First-principles data

Calculations on rhombohedral MoB₃(10-12) [R-3m, rhombohedral] with PBEsol yield a surface energy per unit area of 3.3 J/m2.

Calculations on CeAu2In [Fm-3m] with r2SCAN yield an enthalpy of formation of -0.7 eV per atom.

With r2SCAN+rVV10, we obtain for tetragonal LaCuSb₂(103) [P4/nmm, tetragonal] a surface energy per unit area of 1.0 J/m2.

With the study of a defect (r2SCAN+rVV10, against HSE06's band edges), we obtain for the point defect S_I in orthorhombic Cs₂Sn₂ICl₅ [Amm2, orthorhombic] a mid-gap defect formation energy in the most favourable chemical-potential limit of 0.09 eV and a mid-gap defect formation energy minimised over sites and allowed chemical potentials of 0.09 eV.

With r2SCAN, we obtain for tetragonal Mo₂NiP [I-42m, tetragonal] a net spin moment of 0.0 μB/atom.

With HSE06, we obtain for cubic K₃TaSe₄ [I-43m, cubic] a theoretical VBM–CBM gap of 2.8 eV.

With r2SCAN, we obtain for Mo16Ni31Ir [Fmm2] a mean atomic volume of 12 Å^3/atom.

Calculations on tetragonal ZnBeGe₂N₄ [I-4, tetragonal] with G0W0 from r2SCAN (with r2SCAN's spin-orbit coupling added) yield a theoretical lowest direct G₀W₀ quasiparticle gap including SOC of 4.13 eV and a theoretical E_g,dir − E_g (G0W0+SOC) of 0.00 eV.